Simulation summary

When PbTiO3 (macedonite, tetragonal, P4mm) is measured, the density is 7.82 g/cm³ (natural mineral).
Q: What does r2SCAN+rVV10 give for PbTiO3 [R-3c]?
A: The density is 8.33 g/cm³, the energy above competing phases is 19 meV/atom and the cohesive energy is 5.90 eV/atom.